Computed values

When Rb2Fe2SnSi5O16 (P1) is calculated with r2SCAN+U, the maximum magnetic moment on an individual atom is 3.84 Bohr magnetons, the magnetisation μ$_{0M}$ is 0.00 T and the energy gain of the FM state over the most stable alternative spin configuration is -4.7 meV per magnetic atom.
When perovskite ScVO$_3$ is calculated with hybrid DFT (HSE06), the maximum magnetic moment on an individual atom is 1.51 Bohr magnetons, the magnetisation μ$_{0M}$ is 0.00 T and the energy gain of the FM state over the most stable alternative spin configuration is -2 meV per magnetic atom.